Computed values

a (20-21) grain boundary in ruthenium doped substitutionally with sulfur at the site of small local atomic volume was studied in PET-MAD (a learned potential), where its segregation energy per defect equals -0.16 eV, its specific grain-boundary energy equals 0.72 J/m2 and its excess volume equals 0.584 Å.

the Σ7(123) copper bicrystal interface with oxygen incorporated interstitially at site 1 was studied in r2SCAN, where its segregation energy per defect equals -0.881 eV, its specific grain-boundary energy equals 0.373 J/m2, its excess volume equals 0.561 Å and its resistance-area product equals 0.779 fΩ m².

the Cu Σ19(331) GB with S substituting for Cu at the open site in the 2× supercell was studied in r²SCAN (VASP, on a learned potential's structure, cutoff ev: 450, mesh ang: 45), where its segregation energy per defect equals -0.78 eV and its specific grain-boundary energy equals 0.47 J/m2.

Within r²SCAN (our DFT code, on a learned potential's structure, mesh ang: 32), a (31-40) grain boundary in Ru with O in hole 1 and O in hole 2 is found to have a segregation energy per defect of -1.54 eV and a specific grain-boundary energy of 0.8 J/m2.